Computed values

| Crystal | Symmetry | System | measured | Method | Result |
|---|---|---|---|---|---|
| Cu2CdHfO4 | C2/m | +3% biaxial strain in the (001) plane | - | PBE | lattice constant a 12.19 Å; cell parameter along the b axis 3.407 Å; c-axis length 5.958 Å; crystallographic density Dx 6.698 g cm⁻³; ⟨dNN⟩ 1.957 Å; minimum first-shell distance around Hf 2.086 Å |
| YCI | - | two-dimensional crystal | - | LDA | lattice constant a 3.809 Å; cell parameter along the b axis 7.117 Å; ⟨dNN⟩ 2.224 Å; height difference Δz between the highest and lowest atoms 6.859 Å; minimum first-shell distance around C 1.318 Å; longest C–neighbour distance in the first coordination sphere 1.318 Å |
| GaSc₅N₆ | P6̄m2 | ε_[0001] = -1.5%, uniaxial | - | r²SCAN | lattice constant a 3.697 Å; c-axis length 13.20 Å; crystallographic density Dx 4.024 g cm⁻³; ⟨dNN⟩ 2.133 Å; minimum first-shell distance around N 2.128 Å; longest N–neighbour distance in the first coordination sphere 2.244 Å |
| TaMo₃As₄ | P6̄m2 | ε_[0001] = -1%, uniaxial | - | PBE | lattice constant a 6.777 Å; c-axis length 3.349 Å; crystallographic density Dx 9.582 g cm⁻³; ⟨dNN⟩ 2.570 Å; minimum first-shell distance around Ta 2.601 Å; longest Ta–neighbour distance in the first coordination sphere 2.601 Å |
| GeSi₃ | P2/m | (100) plane strained biaxially by -1.6% | - | r²SCAN | lattice constant a 6.751 Å; cell parameter along the b axis 3.827 Å; c-axis length 6.617 Å; crystallographic density Dx 3.224 g cm⁻³; ⟨dNN⟩ 2.345 Å; minimum first-shell distance around Si 2.337 Å |
| Pb₂ZrSnO₆ | Fm3̄m | at 7.5 GPa | - | PBEsol | lattice constant a 8.085 Å; crystallographic density Dx 9.052 g cm⁻³; ⟨dNN⟩ 2.182 Å; minimum first-shell distance around Sn 2.010 Å; longest Sn–neighbour distance in the first coordination sphere 2.010 Å; relative volume change -3.973 % |
| GaSn₁₁ | Cm | (001) plane strained biaxially by -1.6% | - | PBEsol | lattice constant a 17.90 Å; cell parameter along the b axis 5.515 Å; c-axis length 6.331 Å; crystallographic density Dx 7.406 g cm⁻³; ⟨dNN⟩ 2.937 Å; minimum first-shell distance around Ga 2.794 Å |
| příbramite (CuSbSe₂) | Pnma | (010) plane strained biaxially by -1% | - | PBE | lattice constant a 6.400 Å; cell parameter along the b axis 4.074 Å; c-axis length 14.88 Å; crystallographic density Dx 5.876 g cm⁻³; ⟨dNN⟩ 2.471 Å; minimum first-shell distance around Cu 2.407 Å |
| Er2Fe6Co6P7 | P-6 | - | - | PBE | lattice constant a 8.956 Å; c-axis length 3.603 Å |
| β-SnSe | - | - | SnSe (Pnma): density = 6.18 g/cm³ (theoretical (fully dense) density) | rev-vdW-DF2 | lattice constant a 4.264 Å; cell parameter along the b axis 11.76 Å; c-axis length 4.275 Å; crystallographic density Dx 6.126 g cm⁻³; ⟨dNN⟩ 2.741 Å |
| wurtzite InAs | P6₃mc | at 3 GPa | InAs (F-43m) at ambient pressure: density = 5.68 g/cm³ (300 K); InAs (wurtzite, P63mc) at ambient pressure: a = 4.274 Å | PBE | lattice constant a 4.280 Å; c-axis length 7.041 Å; crystallographic density Dx 5.641 g cm⁻³; ⟨dNN⟩ 2.626 Å |
| SnWO₅ | I4mm | - | - | PBEsol | lattice constant a 5.300 Å; c-axis length 9.314 Å; crystallographic density Dx 4.856 g cm⁻³; ⟨dNN⟩ 1.860 Å |